Simulation summary

HSE06 run on 4H-ZnS (space group P63mc) finished: theoretical E_gap = 3.44 eV [observed: band gap 3.85 eV (4H)]